Simulation summary

m-hafnium oxide, Mg_Hf-La_Hf / PBE0 (remark: the host may rearrange around La_Hf–Mg_Hf(0)) / binding energy of the complex for (La_Hf–Mg_Hf)^{×} formed from La_Hf^{×} + Mg_Hf^{×} (energy cost of separating the pair): 1.12 eV
monoclinic zirconia, Sc_Zr-Nb_Zr / HSE06 (remark: the host may rearrange around Sc_Zr(+1)) / binding energy of the complex for Fermi level at the host's own trapped hole's level (energy cost of separating the pair): -0.06 eV